Computed values

clean m-ZrO₂(1̄11), Al atom (bonded to 3 Cl, and to O of the surface) of intact adsorbed AlCl3, surface concentration Γ = 0.75 nm⁻² by r2SCAN+rVV10 (remark: at best metastable, as a reacted form is lower) -> shortest bond length Al-Cl 2.10 Å, longest bond length Al-Cl 2.20 Å, bond length Al-O (to the surface) 1.74 Å, height above the adsorbate-free surface's top heavy atom 1.6 Å